- monoclinic HfO2(001) between TaN(001) electrodes, Hf atom (bonded to 5 O at 1.99 to 2.25 Å and 1 Cl at 2.52 Å; bonded to the added Cl; 3.5 Å into the monoclinic HfO2(001) from the electrode's outer plane) at Cl on O's site (2.2 Å into the monoclinic HfO2(001) from the electrode's outer plane) in a stack: r2SCAN ΔSCF (remark: atoms' shifts narrowly missed their lab check; one small model of the interface; the stack has a lower, rebuilt form; a final state screened by an electron from the metal, up to 1 eV under the poorly screened one; the oxide's binding energies are probably too high) difference of the Hf 4f binding energy from that of gaseous HfF4 (the solid's counted from the Fermi level, and the gas's from the vacuum level) -8.42 eV
- HfO₂ (amorphous) contacted on both sides by TiN(001), Hf atom (bonded to 5 O at 2.02 to 2.21 Å, 1 H at 2.14 Å and 1 N at 2.42 Å; bonded to the added H; 2.5 Å into the amorphous HfO2 from the electrode's outer plane) at interstitial H (1.6 Å into the amorphous HfO2 from the electrode's outer plane) in a stack: PBEsol ΔSCF on r2SCAN geometries (remark: atoms' shifts narrowly missed their lab check; one small model of the interface; the stack has a lower, rebuilt form; includes a wider rearrangement of the stack; atoms move off their sites; a final state screened by an electron from the metal, up to 1 eV under the poorly screened one; the oxide's binding energies are probably too high) difference of the Hf 4f binding energy from that of gaseous HfF4 (the solid's counted from the Fermi level, and the gas's from the vacuum level) -8.22 eV